Computed values

Crystal, Space group, Case, Functional, λ, Average distance an electron travels between collisions at 300 K [nm]
VAl, No. 11, -, GGA-PBEsol, 0.488, 5.392
La2PdPt, Amm2, on the lattice of La2PdCu, GGA-PBEsol, 0.393, 6.727
WTiSiN, No. 25, -, r²SCAN, 0.450, 5.265
NbW, Pmm2, -, r²SCAN, 0.853, 2.200